DFT results

Compound	Symmetry	Case	Method	Remark	Average DOS within approximately ±0.2 eV of the Fermi level [states/eV per atom]
Ni2GeSi	P21	(100) surface, 9.3 Å film	r²SCAN+rVV10	-	0.378
monoclinic TiTaAl₄	P2/m	(100) surface, film 18.1 angstroms in thickness	r2SCAN meta-GGA	-	0.391
rhombohedral Li₃ZnSn	R3m	(112̄0) surface, film 4.6 angstroms in thickness	DFT (PBE)	-	0.260
rhombohedral ordered KBa₁.₅Sr₁.₅	R3m	(112̄0) surface, film 7.1 angstroms in thickness	DFT (PBE)	-	1.531
orthorhombic Ti₄CN	Cmmm	(100) surface, film 7.1 angstroms in thickness	r2SCAN meta-GGA	-	0.949
orthorhombic LuLaTe₆	Amm2	2D form, 1 ML	vdW-DF-C09	doubtful	0.260
trigonal HfSeTe	P3m1	2D form, 2L	MS2	-	0.204
trigonal ZnNiTe₂	P3̄m1	(101̄0) surface, film 14.6 angstroms in thickness	r2SCAN meta-GGA	-	0.569